First-principles data

With HSE, we obtain for Na2InGaSe4 in I-42m a calculated min. direct gap of 1.911 eV.
Calculations on ZrSHCl in R3m, No. 160 (under uniaxial strain of -2.4% in the [11̄00] direction) with DD-r²SCANH yield a calculated min. direct gap of 3.355 eV.